First-principles data

compound; symmetry; system; functional; remark; result; experiment
alpha-tin(II) sulfide; No. 62; -; PET-OMAD-S (machine-learned potential); doubtful: it relaxed to a cell whose proportions differ from the given one's by over 8%; lowest optical phonon at the zone centre (negative if imaginary) 35.55 cm⁻¹; -
Ti2W3; R-3m; -; optB88-vdW; -; lowest optical phonon at the zone centre (negative if imaginary) 142.6 cm⁻¹; -
Ga4TeSe2S; Pm; -; r2SCAN+D3(BJ); doubtful; lowest optical phonon at the zone centre (negative if imaginary) 56.88 cm⁻¹; -
YScO3; R3c; -; r2SCAN meta-GGA; -; "lowest optical phonon at the zone centre (negative if imaginary) 168.5 cm⁻¹; mean lattice thermal conductivity at 300 K 10.67 W/(m K); lattice thermal conductivity across the c axis at 300 K 10.76 W/(m K); lattice thermal conductivity along the c axis at 300 K 10.48 W/(m K); mean lattice thermal conductivity at 300 K with a single isotope of each element 10.67 W/(m K)"; YScO3 (cubic sesquioxide, Ia-3): thermal conductivity = 4.1 W/(m K) (single crystal, undoped)
Cu3Mo4Pt; No. 42; -; SevenNet-l3i5 (machine-learned potential); -; lowest optical phonon at the zone centre (negative if imaginary) -46.58 cm⁻¹; -
ordered InP0.4As0.6; No. 119; -; MACE-MPA-0 (machine-learned potential); -; lowest optical phonon at the zone centre (negative if imaginary) 46.19 cm⁻¹; -
ZrFe2Ga; Fm-3m; -; MACE-MPA-0 (machine-learned potential); -; lowest optical phonon at the zone centre (negative if imaginary) 166.4 cm⁻¹; -
ordered LiIn0.5Al0.5SeS; No. 5; -; r2SCAN meta-GGA; -; lowest optical phonon at the zone centre (negative if imaginary) 82.37 cm⁻¹; -
SSe2Zn3; No. 119; -; Stillinger-Weber (force field); -; lowest optical phonon at the zone centre (negative if imaginary) 94.75 cm⁻¹; -
HfMgZn; No. 129; -; BLYP; -; lowest optical phonon at the zone centre (negative if imaginary) 83.03 cm⁻¹; -
AuBaSiZn2; No. 107; -; PET-OMat-S (machine-learned potential); -; lowest optical phonon at the zone centre (negative if imaginary) 80.40 cm⁻¹; -
BiAsSeTe2; R-3m; -; rVV10; -; lowest optical phonon at the zone centre (negative if imaginary) 16.99 cm⁻¹; -
Be3Cd3S5Se; No. 156; -; r2SCAN meta-GGA; -; "lowest optical phonon at the zone centre (negative if imaginary) 24.44 cm⁻¹; mean lattice thermal conductivity at 300 K 3.770 W/(m K); lattice thermal conductivity across the c axis at 300 K 4.817 W/(m K); mean lattice thermal conductivity at 300 K with a single isotope of each element 3.864 W/(m K)"; -
Li7TaO6; R3; +2.4% biaxial strain in the (0001) plane, other dimensions held; r2SCAN meta-GGA; -; "lowest optical phonon at the zone centre (negative if imaginary) 169.3 cm⁻¹; mean electronic relative permittivity 3.218; long-wavelength refractive index (mean over directions) 1.794; birefringence (extraordinary less ordinary index) 0.027"; -
YHfTaO6; P42nm; -; DFT (PBEsol); -; "lowest optical phonon at the zone centre (negative if imaginary) 66.80 cm⁻¹; mean electronic relative permittivity 4.849; long-wavelength refractive index (mean over directions) 2.202; birefringence (extraordinary less ordinary index) 0.097"; -
AlGePd5; No. 123; -; DFT (PBEsol); -; lowest optical phonon at the zone centre (negative if imaginary) 92.91 cm⁻¹; -